{"formula": "hydroxylated m-HfO₂(1̄11) with 2.3 terminal and 2.3 bridging OH groups per nm²", "case": "band of the Ru-O stretch of OH bonded to Hf and Ru (mixed with the bend of OH bonded to Hf and Ru; one mode per cell) at the reacting site after the step O-H* + Ru(EtCp)(dmpd) → O-Ru(EtCp)* + Hdmpd (dmpd = 2,4-dimethylpentadienyl), slab model with a cell area of 1.3 nm²", "xc": "r²SCAN+rVV10", "remark": "the product may have lower forms; less sure, as it couples to atoms that were held", "assigned motion's contribution to the vibrational band [%]": 57}
{"formula": "(101)-oriented α-cristobalite SiO₂ with surface concentrations of 2.4 × 10¹⁴ OSi(CH3)3/cm² and 2.4 × 10¹⁴ OH/cm²", "case": "C atom (in a molecule with no bond to the surface; bonded to 3 H and C; 0.5 Å below the adsorbate-free surface's top heavy atom) of intact adsorbed Hf(MeCp)2Me(OMe), surface coverage 0.61 nm⁻²", "xc": "r²SCAN ΔSCF on r²SCAN+rVV10 geometries", "remark": "not checked against measurements; one of several forms of this termination", "core-level C 1s binding-energy shift (relative to C bonded to 3 H and C in gaseous Hf(MeCp)2Me(OMe), 1.50 Å from its heavy neighbour) [eV]": -1.44, "initial-state part of the C 1s shift (relative to C bonded to 3 H and C in gaseous Hf(MeCp)2Me(OMe), 1.50 Å from its heavy neighbour) [eV]": -0.56, "final-state (screening) part of the C 1s shift (relative to C bonded to 3 H and C in gaseous Hf(MeCp)2Me(OMe), 1.50 Å from its heavy neighbour) [eV]": -0.88}
{"formula": "clean Pt(111)", "case": "ordered monolayer of the phosphonic acid C11H26NO3P (R-PO(OH)2 → RPO3H* + ½ H2, R = 11-aminoundecyl), 1-molecule cell, 5 molecules/nm²", "xc": "optB88-vdW on rev-vdW-DF2 geometries", "remark": "not checked against measurements; noisy by about 0.05 eV", "work function Φ of the uncoated substrate [eV]": 5.99}
{"formula": "isolated Co adatom on Mo(110) with 25% Ge in the top layer", "xc": "RPBE", "remark": "not checked against measurements; the added element's arrangement is assumed", "E_a for hopping along the fast-diffusion direction [eV]": 0.576, "exchange diffusion barrier with a surface atom [eV]": 0.394}